Computed values

r²SCAN with spin–orbit coupling predicts that Mn6N2NiPd (P4/mmm, no. 123) has a magnetic anisotropy constant K of -0.068 MJ/m³ and an E_MCA of -0.0086 meV per magnetic atom. r²SCAN with spin–orbit coupling predicts that CrFeRh2 (Pmmm) has a local orbital moment on Fe for spin quantisation along the a axis of 0.054 μB, an orbital moment of Cr for c-axis magnetisation of 0.019 μB and an orbital moment of Fe for c-axis magnetisation of 0.053 μB. DFT-r2SCAN gives NaS7SiSm3 (P63, no. 173) a hole-polaron mass m_pol of 3.0 m_e. r²SCAN+rVV10 gives F5Np (I4/m, no. 87) a Np 6d orbital occupancy per atom of 1.2, a Np 6d-band center vs. VBM (occupied states) of -4.84 eV, a Np 5f orbital occupancy per atom of 3.5, a Np 5f-band center vs. VBM (occupied states) of -1.85 eV, a F 2p orbital occupancy per atom of 5.3 and a F 2p-band center vs. VBM (occupied states) of -3.92 eV. HSE06 with spin–orbit coupling predicts that electrons in C12H14O16Zn3 (P-1) (remark: The electrons are so heavy that they may hop rather than move in bands, which the calculation assumes) has a maximum power factor per unit relaxation time (PF/τ) at 300 K of 9.6 ×10¹⁰ W/(m K² s), a maximum power factor per unit relaxation time (PF/τ) at 600 K of 10 ×10¹⁰ W/(m K² s) and a maximum power factor per unit relaxation time (PF/τ) at 900 K of 10 ×10¹⁰ W/(m K² s). r²SCAN+rVV10 predicts that AgBa2Si (R3m, no. 160) has a ρ × λ (worst axis) of 952 ×10⁻¹⁶ Ω m². DFT-HSE06 gives YRh4O8 (R-3m) a magnitude of the largest O magnetic moment within atomic spheres of 0.26 μB and a magnitude of the largest Rh magnetic moment within atomic spheres of 0.16 μB. r²SCAN with HSE06 band edges predicts that a vanadium-on-calcium antisite in CaO6V2 (C2/m, no. 12) (defect formation energy minimized over growth conditions) has a ΔEf(q = 0) with the Fermi energy at the VBM of 0.88 eV.